First-principles data

crystal, symmetry, system, method, remark, result
PdNi2P (001), Cmcm, thickness t = 13.0 Å, HSE06, doubtful: it includes the strain energy of another functional's geometry, surface energy per unit area 1.89 J m-2
Au3Al2, Pnma, -, r²SCAN+D4, -, heat of formation -0.35 eV per atom
In3Al2N3As2, Cm, "neutral N vacancy (site 2 of 3), 30-atom cell", r²SCAN, -, largest host-atom relaxation distance 0.278 Å
MnAl6Si2, P-62m, -, SevenNet-0 (machine-learned potential), -, bulk modulus 74 GPa